DFT results

Within r²SCAN, TaCuSi (space group Imma) is found to have a mean imaginary part of the interband dielectric function from 800 to 2500 nm of 37.
Within r²SCAN, TiVC (space group Pnma) is found to have a mean imaginary part of the interband dielectric function from 800 to 2500 nm of 26.